Calculated properties

| crystal | symmetry | system | method | result |
|---|---|---|---|---|
| tetragonal Fe2CoPd5 | P4/mmm, no. 123 | (100) plane strained biaxially by +1.5% | GGA-PBEsol | magnetic moment 1.22 μB per atom |
| cubic Na2Cd3Te4 | P-43m, no. 215 | - | PET-OMAD-S (machine-learned potential) | formation energy -0.50 eV per atom |
| monoclinic VOF | P2_1/c, no. 14 | - | GGA-PBEsol | magnetic moment 0.67 μB per atom |
| trigonal Mg2CdZn3O6 | P3m1, no. 156 | under biaxial strain of +2% in the (11-20) plane, other dimensions fixed | GGA-PBE | electron effective mass 0.20 electron masses |